First-principles data

r2SCAN run on grain boundary diffusion of Ti along the Σ3(112)[1-10] symmetric tilt boundary of fcc Al (remark: this method missed its lab check) finished: substitutional titanium energy relative to the most stable titanium state there = 0.00 eV, energy of the Ti–vacancy complex on Al sites above the most stable Ti configuration there = 0.48 eV, energy of the Ti interstitial/interstitialcy relative to the lowest-energy Ti configuration there = 0.84 eV